Simulation summary

NiSi2 (Fm-3m), randomly placed Cl atoms on Si sites, 12.1 per 100 lattice sites, or 18% of the Si sites by GGA-PBEsol (remark: the lattice partly rebuilt itself on relaxing; a cell changed shape, which a film might not allow) => d_min(Cl–Cl) 2.81 Å, minimum interatomic distance r_min for Cl-Ni pairs 2.10 Å, minimum interatomic distance r_min for Cl-Si pairs 2.13 Å, d_min(Ni–Ni) 2.51 Å, minimum interatomic distance r_min for Ni-Si pairs 2.12 Å, d_min(Si–Si) 2.31 Å